DFT results

Crystal, Space group, System, Functional, Remark, Result
TiSi2, "Cmcm, orthorhombic", "isolated 1.78 nm thick (001) slab, 10-layer slab", RPBE on rescaled r²SCAN geometries, this method missed its lab check on elements' work functions, work function 4.31 eV
Ti48W12N40 in the amorphous state, -, static configuration from a melt quench, PBEsol + Kubo-Greenwood, the same calculation in r2SCAN missed its lab check on glasses; a learned potential made the glass, residual resistivity 215 μΩ cm
beta-Ga2O3, C2/m, "Mn on Ga's site, charge -1, spin 5/2, on the Ga site with 6 O at a mean 2.00 Å, about Cs symmetry, nucleus: Ga with 6 O at 1.89 to 2.10 Å, 3.05 Å from the atom with the most spin, mean of 2 alike", DD-PBE0 on HSE06 geometries, the isotropic part lacks core polarization, isotropic ⁶⁹Ga hyperfine coupling a 6.22 MHz; axial ⁶⁹Ga hyperfine coupling b (A∥ = a + 2b) 0.60 MHz
bond scission in Ir(CH2CHCH2)3* to give Ir(CH2CHCH2)2* and CH2CHCH2* on Ir(111) with a pre-existing NH adlayer of density 5.6 nm⁻², -, cell cross-section 1.61 nm^2, r²SCAN+rVV10//rev-vdW-DF2, "the same calculation in rev-vdW-DF2 missed its lab check on clean surfaces' barriers; the layer has a lower arrangement that the search missed; the search may have missed a lower arrangement of the layer; no saddle, and the path may rise further", energy of the proposed path's top above the adsorbed reactant 0.56 eV
low-density non-crystalline InGaZnO4 (mass density 5.53 g/cm³), -, "Zn atom (neighbours O at 1.94, 1.95, 2.02 and 2.06 Å; nearest metal Ga at 3.03 Å; 3.72 Å from the defect) at an O vacancy holding one H (charge 0; as H on metal; the missing O was bonded to 4 In; nearest metals In at 2.2 Å, In at 2.3 Å, In at 2.6 Å, In at 2.7 Å and Ga at 3.6 Å)", DFT-r2SCAN, a learned potential made the glass; this form is never the stable one in HSE06, net s spin on the atom (in its PAW sphere) 0.003 electrons; net p spin on the atom (in its PAW sphere) 0.003 electrons; net d spin on the atom (in its PAW sphere) 0.002 electrons
gas-phase protolysis Ni(acac)2 + HN(CH3)2 → Ni(N(CH3)2)(acac) + Hacac, -, "Hacac: acetylacetone (enol), acac: acetylacetonate", collision-limit rate theory on ωB97M-V//ωB97X-D3(BJ), "this method missed its lab check on rates; no saddle was found, and the real rate may be far lower; a ground state's spin is unsure", "log10 of an upper bound on the reaction probability per collision (100 °C, high-pressure limit) -15.6; log10 of an upper bound on the reaction probability per collision (200 °C, high-pressure limit) -12.1; log10 of an upper bound on the reaction probability per collision (300 °C, high-pressure limit) -9.9; log10 of an upper bound on the reaction probability per collision (400 °C, high-pressure limit) -8.3"
bixbyite In2O3, Ia-3, "Au on In's site, on the In site with 6 O neighbours at a mean 2.19 Å, net spin 1 μB at charge +1 and 0 μB at charge 0, in a metastable form at charge +1", DFT-r2SCAN, "one charge is never the lowest (negative U); from an extrapolated curve; such barriers missed their lab check, and real ones can be far lower", classical capture barrier from the configuration-coordinate curves (electron capture at charge +1) 0.00 eV
θ-Al2O3, -, "substitutional N impurity at the O site paired with an Al vacancy (NO–VAl), charge +4, at a 3-fold site of O, Cs symmetry, local vibrational mode: the 3rd highest of 3, mostly of atoms other than the defect's N", HSE06 at r²SCAN's lattice, "its lab check passed, but had no case like this; the structure may be metastable in r2SCAN", "harmonic wavenumber (100-site cell, one k-point) 1170 cm-1"